{"compound": "zinc blende GeSi", "system": "substitutional iridium on the silicon site, ordered model, charge +1", "method": "r²SCAN", "distance from Ir to Ge (the 4 nearest Ge) [Å]": 2.39, "stretching force constant between Ir and Ge (the 4 nearest Ge) [eV/Å²]": 9.7}